Simulation summary

1. BeGa2Se4 (space group I-4): HSE06+D3 theoretical band gap 2.96 eV
2. K3InV2O8 (space group P-3m1): DFT-r2SCAN theoretical band gap 3.89 eV
3. Cu2ZnHfTe4 (space group P-42m): DFT-HSE06 theoretical band gap 1.73 eV
4. lithium hexafluorotitanate (space group P-31m): DFT-HSE06 theoretical band gap 6.88 eV
5. actinium oxybromide (space group P4/nmm): DFT-HSE06 theoretical band gap 5.37 eV
6. Sr2OI2 (space group Ibam): DFT-HSE06 theoretical band gap 4.43 eV
7. barium uranate (space group P2_1/c): DFT-HSE06 theoretical band gap 3.84 eV
8. LaFeH7 (space group R3m): DFT-HSE06 theoretical band gap 3.36 eV